DFT results

crystal; space group; case; functional; computed band gap [eV]; lab value
Na4Ga4SSe7; P3m1; -; r2SCAN+D3(BJ); 0.00; -
Ta4AlC3 MAX phase; -; -; r2SCAN; 0.00; band gap = 0 eV (β, metallic, no gap)
CSi3O8; P3m1; -; r2SCAN; 5.82; -
magnesium hafnate (MgHfO3); P4mm; on the lattice of MgTiO3; B3LYP; 3.97; -
MgSO; R3m; -; HSE06; 0.59; -
Hf3ZrN4; Imm2; +1% uniaxial strain along [010]; TPSS; 0.00; -
spinel magnesium gallium oxide; Fd-3m; +4.5% biaxial strain in the (001) plane, other dimensions held; PBE0@PBE; 5.18; -
Cd2Si2As3Br3; Cm; -; r2SCAN+rVV10; 0.00; -